Computed values

1. TiNb₃C₃ (space group R3m, no. 160), (11-20) facet, 7.7 Å thick layer: HSE06 hybrid DFT work function Φ 3.42 eV
2. CoNiCu (space group P4/nmm), (100) surface, 6.2 Å film: r2SCAN meta-GGA work function Φ 4.45 eV
3. LiZrPtGa (space group F-43m, no. 216), (1 1 0) facet, 8.9 Å thick layer: r2SCAN+rVV10 work function Φ 3.19 eV
4. BaCaCuO₃ (space group C2/m, no. 12), (1 0 0) facet, 18.6 Å thick layer: HSE06 hybrid DFT (remark: doubtful) work function Φ 1.91 eV
5. Sr₂IrO₃, slab cut parallel to the (100) plane, approximately 7 Å thick, indexed in the ordered unit cell, with Rh on the outermost Ir sites: optB88-vdW work function Φ 1.62 eV
6. Rh₈Ni (space group I4/mmm, no. 139), (0 0 1) facet, 7.5 Å thick layer: r2SCAN meta-GGA work function Φ 5.08 eV
7. MoCr4 (space group I4/m), (100) surface, 6.5 Å film: DFT (PBEsol) work function Φ 4.52 eV
8. Ga₂SnBi₂ (space group I4/mmm, no. 139), (1 0 1) facet, 7.5 Å thick layer: r2SCAN meta-GGA work function Φ 4.03 eV
9. Fe₄Co₃ (space group R-3m, no. 166), (10-11) facet, 10.1 Å thick layer: r2SCAN meta-GGA work function Φ 4.12 eV
10. Ti₂CuH₂ (space group I4/mmm, no. 139), (1 0 0) facet, 6.2 Å thick layer: r2SCAN meta-GGA work function Φ 3.97 eV
11. K2VBr6, (111) film, about 12 Å thick (on the ordered crystal's own axes), with Ag for the outermost K: r2SCAN meta-GGA work function Φ 6.36 eV
12. LaIrIn4 (space group Pmma), (001) surface, 14.9 Å film: HSE06 hybrid DFT work function Φ 3.39 eV
13. Mg₄Pt₂Ag (space group R-3m, no. 166), (10-11) facet, 11.5 Å thick layer: DFT-LDA work function Φ 3.33 eV
14. Zr₂Ti₂VN₅ (space group I4mm, no. 107), (1 1 0) facet, 8.7 Å thick layer: DFT (PBEsol) work function Φ 2.61 eV
15. CoNi₂ (space group C2/c, no. 15), (0 0 1) facet, 12.0 Å thick layer: r2SCAN meta-GGA work function Φ 5.00 eV
16. CaMg₅Cu₂ (space group Immm, no. 71), (0 1 0) facet, 12.3 Å thick layer: DFT-LDA work function Φ 3.51 eV
17. YGa3Al2 (space group P-3m1), (11-20) surface, 6.8 Å film: vdW-DF-C09 work function Φ 3.76 eV
18. Sr₃Cu₂Ga₇ (space group C2/m, no. 12), (1 0 0) facet, 9.1 Å thick layer: DFT (PBEsol) work function Φ 3.22 eV
19. ZrPd₄Al₃ (space group R-3m, no. 166), (10-10) facet, 3.8 Å thick layer: HSE06 hybrid DFT work function Φ 3.80 eV
20. Ti₄Co₃ (space group P6₃/m, no. 176), (0001) facet, 8.4 Å thick layer: r2SCAN meta-GGA work function Φ 4.01 eV
21. Mg₄In₃ (space group P6₃/m, no. 176), (0001) facet, 7.9 Å thick layer: HISS work function Φ 3.86 eV
22. V₃Mo (space group Cmcm, no. 63), (0 0 1) facet, 4.3 Å thick layer: DFT (PBEsol) work function Φ 4.72 eV
23. Co₂NiAgAl₄ (space group Cmmm, no. 65), (1 0 0) facet, 12.1 Å thick layer: r2SCAN meta-GGA work function Φ 3.99 eV
24. NiNbO₄ (space group C2/m, no. 12), (0 0 1) facet, 18.4 Å thick layer: DFT (PBEsol) (remark: doubtful) work function Φ 6.12 eV